First-principles data

r2SCAN+rVV10 with HSE06 band edges gives an iron substitutional on lead in clausthalite (PbSe) (remark: such peaks were too low in GaN; this method missed its lab check on levels) a PL band maximum ħω_max for radiative capture of a CBM electron in charge state +1 of 0.31 eV.

r2SCAN+rVV10 with HSE06 band edges predicts that iron at an interstitial site in rhombohedral Bi<sub>2</sub>Te<sub>3</sub> (remark: a lower state may be missing; such peaks were too low in GaN; this method missed its lab check on levels) has a peak emission energy E<sub>em</sub> for hole capture at charge +1 (if radiative) of 0.47 eV.

r2SCAN with HSE06 band edges gives manganese at an interstitial site in Ga<sub>7</sub>AlAs<sub>8</sub> (F-43m, No. 216) (ordered alloy) (remark: a lower state may be missing; such peaks were too low in GaN) a peak emission energy E<sub>em</sub> for hole capture at charge +1 (if radiative) of 0.43 eV.

r2SCAN with HSE06 band edges gives a ruthenium substitutional on aluminum in InAl<sub>3</sub>As<sub>4</sub> (P-43m, No. 215) (ordered alloy) (remark: such peaks were too low in GaN) a PL band maximum ħω_max for radiative capture of a CBM electron in charge state +1 of 1.15 eV.

r2SCAN with HSE06 band edges predicts that Au on Nb's site in ferroelectric LiNbO3 (R3c) (remark: such peaks were too low in GaN) has a peak emission energy E<sub>em</sub> for hole capture at charge -2 (if radiative) of 1.75 eV.

r2SCAN with HSE06 band edges predicts that a titanium substitutional in Ge (remark: an unsure finite-size correction; such peaks were too low in GaN; this method missed its lab check on levels) has a peak emission energy E<sub>em</sub> for hole capture at charge -1 (if radiative) of 0.53 eV.

r2SCAN with HSE06 band edges predicts that Pd on Mg's site in MgZn3Se4 (P-43m) (an ordered alloy) (remark: such peaks were too low in GaN) has a peak emission energy E<sub>em</sub> for hole capture at charge -1 (if radiative) of 1.28 eV.

r2SCAN with HSE06 band edges predicts that Ni on Ga's site in Ga3AlP4 (P-43m) (an ordered alloy) (remark: such peaks were too low in GaN; this method missed its lab check on levels) has a PL band maximum ħω_max for radiative capture of a CBM electron in charge state 0 of 1.22 eV.

r2SCAN with HSE06 band edges + a polaron self-interaction correction gives Ca on B's site in Al7BN8 (Cm) (an ordered alloy) (remark: such peaks were too low in GaN; this method missed its lab check on levels) a PL band maximum ħω_max for radiative capture of a CBM electron in charge state 0 of 3.42 eV.

r2SCAN with HSE06 band edges predicts that Ba on Te's site in α-TeO2 (P41212) (remark: such peaks were too low in GaN) has a PL band maximum ħω_max for radiative capture of a CBM electron in charge state 0 of 1.16 eV.

r2SCAN with HSE06 band edges gives a zirconium substitutional on zinc in MgZn<sub>7</sub>Se<sub>8</sub> (F-43m, No. 216) (chemically ordered alloy, 4b site, 4 Se neighbors, mean bond length 2.47 Å) (remark: such peaks were too low in GaN) a peak emission energy E<sub>em</sub> for hole capture at charge +1 (if radiative) of 1.07 eV.

r2SCAN with HSE06 band edges predicts that a silver substitutional on hafnium in HfZrO<sub>4</sub> (Cmmm, No. 65) (remark: such peaks were too low in GaN) has a PL band maximum ħω_max for radiative capture of a CBM electron in charge state -2 of 1.63 eV.

r2SCAN+rVV10 with HSE06 band edges gives aluminum at an interstitial site in CdTe (remark: a lower state may be missing; a charge may not be stable; the guest may have taken a host atom's site; such peaks were too low in GaN) a peak emission energy E<sub>em</sub> for hole capture at charge +1 (if radiative) of 0.50 eV.

r2SCAN with HSE06 band edges predicts that a manganese substitutional on silicon in Si<sub>2</sub>CN<sub>4</sub> (Aea2, No. 41) (remark: such peaks were too low in GaN; this method missed its lab check on levels) has a peak emission energy E<sub>em</sub> for hole capture at charge -2 (if radiative) of 2.58 eV.

r2SCAN with HSE06 band edges + a polaron self-interaction correction gives a gallium substitutional on silicon in ZrSiO<sub>4</sub> (I4<sub>1</sub>/amd, No. 141) (remark: such peaks were too low in GaN; this method missed its lab check on levels) a PL band maximum ħω_max for radiative capture of a CBM electron in charge state 0 of 4.22 eV.

r2SCAN+rVV10 with HSE06 band edges predicts that boron at an interstitial site in MgZnSe<sub>2</sub> (P-4m2, No. 115) (ordered alloy) (remark: a lower state may be missing; such peaks were too low in GaN) has a peak emission energy E<sub>em</sub> for hole capture at charge 0 (if radiative) of 1.10 eV.